substitutional W on one Si site 3.0 Å below the Si-terminated NiSi₂(111) surface, structural relaxation displaces tungsten from the site / rev-vdW-DF2 / height of W above the clean surface's top atoms: -2.24 Å / displacement of W from the lattice site: 2.38 Å / distance from W to the nearest Si: 2.45 Å / distance from W to the nearest Ni: 2.73 Å / Bader charge of W: 0.10 e / largest displacement of a host atom: 0.37 Å
W substituting for one Mo atom at a depth of 4.1 Å in Si-terminated Mo₃Si(110) / rev-vdW-DF2 / height of W above the clean surface's top atoms: -4.09 Å / displacement of W from the lattice site: 0.01 Å / distance from W to the nearest Mo: 2.45 Å / distance from W to the nearest Si: 2.73 Å / Bader charge of W: 0.07 e / largest displacement of a host atom: 0.03 Å
W_Mo defect 1.1 Å beneath the Si-terminated surface of tetragonal MoSi₂(112) / rev-vdW-DF2 / height of W above the clean surface's top atoms: -1.15 Å / displacement of W from the lattice site: 0.00 Å / distance from W to the nearest Si: 2.51 Å / Bader charge of W: 0.08 e / largest displacement of a host atom: 0.05 Å
W_Si defect 0.3 Å beneath the Ni/Si-terminated (111) surface of NiSi, lattice constants ordered b < a < c, tungsten displaced from the site upon relaxation / rev-vdW-DF2 / height of W above the clean surface's top atoms: -0.31 Å / displacement of W from the lattice site: 0.87 Å / distance from W to the nearest Ni: 2.37 Å / distance from W to the nearest Si: 2.57 Å / Bader charge of W: 0.54 e / largest displacement of a host atom: 0.40 Å
W in place of one Si atom in the top plane of the Ru/Si-terminated CsCl-type RuSi(110) surface / rev-vdW-DF2 / height of W above the clean surface's top atoms: 0.00 Å / displacement of W from the lattice site: 0.00 Å / distance from W to the nearest Ru: 2.61 Å / distance from W to the nearest Si: 2.81 Å / Bader charge of W: 0.76 e / largest displacement of a host atom: 0.18 Å
W in place of one Ru atom 4.2 Å below the Al/Ru-terminated RuAl(110) surface / rev-vdW-DF2 / height of W above the clean surface's top atoms: -4.00 Å / displacement of W from the lattice site: 0.23 Å / distance from W to the nearest Ru: 2.59 Å / distance from W to the nearest Al: 2.68 Å / Bader charge of W: -0.32 e / largest displacement of a host atom: 0.29 Å
substitutional W at the Co site 3.8 Å below the Co/Si-terminated CoSi₂(110) surface / rev-vdW-DF2 (remark: metastable, as the impurity lies lower away from the site) / height of W above the clean surface's top atoms: -3.26 Å / displacement of W from the lattice site: 0.53 Å / distance from W to the nearest Si: 2.49 Å / Bader charge of W: -0.07 e / largest displacement of a host atom: 0.76 Å
substitutional W impurity at a lattice site 2.2 Å beneath the (110) surface of Nb / rev-vdW-DF2 / height of W above the clean surface's top atoms: -2.26 Å / displacement of W from the lattice site: 0.02 Å / distance from W to the nearest Nb: 2.74 Å / Bader charge of W: -0.70 e / largest displacement of a host atom: 0.06 Å
substitutional W on one Si site 0.4 Å below the Si-terminated NbSi₂(10-12) surface / rev-vdW-DF2 / height of W above the clean surface's top atoms: -0.13 Å / displacement of W from the lattice site: 0.48 Å / distance from W to the nearest Si: 2.51 Å / distance from W to the nearest Nb: 2.64 Å / Bader charge of W: -0.14 e / largest displacement of a host atom: 1.05 Å
substitutional W impurity at a lattice site 2.3 Å beneath the (111) surface of Pt / rev-vdW-DF2 / height of W above the clean surface's top atoms: -2.22 Å / displacement of W from the lattice site: 0.08 Å / distance from W to the nearest Pt: 2.71 Å / Bader charge of W: 1.40 e / largest displacement of a host atom: 0.07 Å
W in place of one Si atom 2.7 Å below the Si-terminated IrSi(011) surface, axes b < a < c / rev-vdW-DF2 (remark: a whole plane shifted sideways, so it may depend on the slab's size) / height of W above the clean surface's top atoms: -2.41 Å / displacement of W from the lattice site: 0.26 Å / distance from W to the nearest Ir: 2.42 Å / distance from W to the nearest Si: 2.90 Å / Bader charge of W: 1.24 e / largest displacement of a host atom: 0.47 Å
W_Co defect 0.2 Å beneath the Al/Co-terminated (110) surface of CoAl / rev-vdW-DF2 / height of W above the clean surface's top atoms: -0.07 Å / displacement of W from the lattice site: 0.13 Å / distance from W to the nearest Co: 2.60 Å / distance from W to the nearest Al: 2.60 Å / Bader charge of W: -1.32 e / largest displacement of a host atom: 0.24 Å